First-principles data

We ran r2SCAN+U on Ba3CrZr2O9 (C2/m) and found that its average chromium spin moment with its induced spin polarisation included is 2 μ_B.
We ran r²SCAN on Ba3Ag2Zn (P4/mmm) and found that its computed bandgap energy is 0.00 eV.